DFT results

the Si6TiV2 (001) surface (space group C222) (d_slab = 6.4 Å) was studied in r2SCAN+D3(BJ)-ATM, where its calculated E_gap equals 0.0 eV.
A (110) surface slab of Ir2MgSc3 (≈9-Å-thick layer with the outermost Ir substituted by Pt, indices in the ordered crystal's lattice basis) was studied in HSE06, where its calculated E_gap equals 0.0 eV.
Within HISS, the HgSTe3Zn3 (010) surface (space group Amm2) (d_slab = 21.2 Å) is found to have a calculated E_gap of 1.3 eV.
MoTa (space group P4/nmm) was studied in HSE06, where its calculated E_gap equals 0.0 eV.
As6MoNb3 (space group Cm) was studied in HSE06, where its calculated E_gap equals 0.0 eV.
A freestanding sheet of CdCl2SSn (space group Cmcm) (1 layer thick) was studied in HSE12s, where its calculated E_gap equals 3.9 eV. In experiments on bulk CdCl2SSn (orthorhombic), the band gap is 2.87 eV.
Within N12-SX, the CsRbSe4Y2 (11-20) surface (space group P-6m2) (d_slab = 4.2 Å) is found to have a calculated E_gap of 3.6 eV.
Within HSE06, Ca2Pb4Te3Se3 (space group Pmmm) is found to have a calculated E_gap of 1.3 eV.
the Cu2RuSc8 (110) surface (space group C2/m) (d_slab = 8.9 Å) was studied in PBEsol, where its calculated E_gap equals 0.0 eV.
Within HSE06, TaW2B4 (space group Immm) is found to have a calculated E_gap of 0.0 eV.
Al2Cu4Y (space group I4/mmm) was studied in vdW-DF-C09, where its calculated E_gap equals 0.0 eV.
PtSeS (space group P2/m) was studied in HSE06+D3, where its calculated E_gap equals 1.0 eV.